Computed values

[HSE06 ΔSCF on r2SCAN+rVV10 geometries] α-cristobalite SiO2(101) surface with 4.9 single silanol groups per nm², Mo atom (in C10H26MoN3O; bonded to 3 N and O, and to O of the surface) of the adsorbed product of the step O-Mo(NtBu)2(NMe2)* + H2O → O-Mo(NtBu)(NHtBu)(NMe2)(OH)* (earlier: Mo(NtBu)2(NMe2)2 binds at O-H and loses NMe2 as HNMe2), surface coverage 0.61 nm⁻² (remark: its lab check passed, but had no case like this; its calibration, in a metal, may not carry over; the product may have lower forms; functionals disagree widely; less sure for a transition metal in a compound): Mo 3d5/2 core-level binding energy (CLBE, from the surface's pre-adsorption vacuum level, aligned to one measured peak) = 237.55 eV
[r2SCAN ΔSCF on r2SCAN+rVV10 geometries] Mo(110)-(2×1) with 0.5 ML of O in threefold hollow sites, surface Mo atom (bonded to O and 10 Mo, and to C of the adsorbate; 1.1 Å below the adsorbate-free surface's top heavy atom; one of 2 alike) beside the adsorbed product of the step InMe3 → InMe2* + Me*, surface coverage 0.89 nm⁻² (remark: its lab check passed, but had no case like this; the product may have lower forms): Mo 3d5/2 binding energy (referenced to the Fermi level, calibrated to one measured line) = 228.10 eV, Mo 3d5/2 CLS relative to the substrate component = 0.21 eV, initial-state Mo 3d5/2 chemical shift referenced to the substrate signal = 0.35 eV, Mo 3d5/2 core-level shift from the substrate line (final-state part only) = -0.14 eV